Computed values

compound, case, method, remark, thermochemical threshold energy at 0 K [eV]
electron-induced dipolar dissociation of gaseous BaCl2 into Cl⁻ and BaCl⁺, -, ωB97M-V//ωB97X-D3(BJ), not checked against measurements, 6.37
gas-phase EI fragmentation pathway RhF4 + e⁻ → RhF3 + F⁺ + 2e⁻, -, CCSD(T)//ωB97X-D3(BJ), not checked against measurements, 20.01
gas-phase CH2F⁺ production via e⁻ + CH2FCN → CH2F⁺ + CN + 2e⁻, parent molecule: fluoroacetonitrile, ωB97M-V//ωB97X-D3(BJ), -, 14.16
gas-phase dissociative ionization e⁻ + Te(OMe)2 → Te(OMe) + OCH3⁺ (rearranged) + 2 e⁻, -, CCSD(T)//ωB97X-D3(BJ), not checked against measurements, 9.60
gas-phase dissociative electron attachment e⁻ + Fe(iPr-amd) → Fe⁻ + iPr-amd, "iPr-amd: N,N'-diisopropylacetamidinato", r2SCAN-D4//ωB97X-D3(BJ), not checked against measurements; a ground state's spin is unsure, 2.63
gas-phase dissociative electron attachment e⁻ + ZnMe(iPr) → ZnMe + iPr⁻, -, B2GP-PLYP-D3(BJ)//ωB97X-D3(BJ), not checked against measurements, 2.96
gas-phase dissociative electron attachment e⁻ + GaMe2(NH2) → GaMe2 + NH2⁻, -, B2GP-PLYP-D3(BJ)//ωB97X-D3(BJ), not checked against measurements, 3.34
the gas-phase dissociative electron attachment e⁻ + XeF2 → XeF⁻ (as loosely held pieces) + F, -, ωB97M-V//ωB97X-D3(BJ), not checked against measurements, -1.12
the gas-phase ion-pair formation e⁻ + WFCl4 → WCl4⁺ + F⁻ + e⁻, -, PBE0-D3(BJ)//ωB97X-D3(BJ), not checked against measurements, 9.10
electron-induced dipolar dissociation of gaseous NHBr into H⁻ and NBr⁺, -, CCSD(T)//ωB97X-D3(BJ), not checked against measurements, 13.03
gas-phase ion-pair formation e⁻ + AlCl2(OtBu) → AlCl(OtBu)⁺ (rearranged) + Cl⁻ + e⁻, -, r2SCAN-D4//ωB97X-D3(BJ), not checked against measurements, 8.38
gas-phase ion-pair formation e⁻ + Ga(C5Me5)Me2 → GaMe2⁺ + C5Me5⁻ + e⁻, -, ωB97M-V//ωB97X-D3(BJ), not checked against measurements, 7.30
the gas-phase ion-pair formation e⁻ + GaF(OH) → GaF⁺ + OH⁻ + e⁻, -, r2SCAN-D4//ωB97X-D3(BJ), not checked against measurements, 10.90
gas-phase EI fragmentation pathway SiF(SH) + e⁻ → Si(SH) + F⁺ + 2e⁻, -, B2GP-PLYP-D3(BJ)//ωB97X-D3(BJ), not checked against measurements, 23.44
gas-phase DI channel e⁻ + RhF2(OH) → 2e⁻ + RhF(OH)⁺ + F, -, PBE0-D3(BJ)//ωB97X-D3(BJ), not checked against measurements, 12.78
the gas-phase dissociative ionization e⁻ + Hf(NH2)(NMe2)3 → Hf(NMe2)3⁺ + NH2 + 2 e⁻, -, B2GP-PLYP-D3(BJ)//ωB97X-D3(BJ), not checked against measurements, 9.80